DFT results

r²SCAN+rVV10 gives a surface Ir atom (bonded to H and 9 Ir, and to Si of the adsorbate; 1.1 Å below the adsorbate-free surface's top heavy atom) beside reacted SiH3(NMe2) (split into C2H7NSi (on Ir and O), H (on Ir) and OH (with O from the slab, with no bond to the surface)) on Ir(111) with one fcc-bound O atom per four top-layer Ir atoms (2×2 periodicity) (at a coverage of 0.98/nm²) (remark: other products may be lower) an Ir–H bond length of 1.77 Å, a shortest Ir–Ir bond length of 2.70 Å, a longest Ir–Ir bond of 2.81 Å and a d(Ir–Si_ads) of 2.32 Å.